Calculated properties

[r²SCAN] ferroelectric orthorhombic HfO2, complex formed by the O vacancy and a Ti substitutional on Hf (V(O)–Ti(Hf)): metastable (+1/0) CTL above the VBM = 3.24 eV, metastable (0/-1) CTL above the VBM = 3.68 eV, metastable (-2/-3) CTL above the VBM = 4.67 eV, metastable (-3/-4) CTL above the VBM = 4.89 eV
[r²SCAN] monoclinic ZrO2, complex formed by F at an interstitial site and a Mg substitutional on Zr (F(i)–Mg(Zr)) (remark: Mg_Zr–F_i(-1) can rearrange into a lower defect; Mg_Zr–F_i can rearrange into a lower defect): metastable (-1/-2) CTL above the VBM = 1.33 eV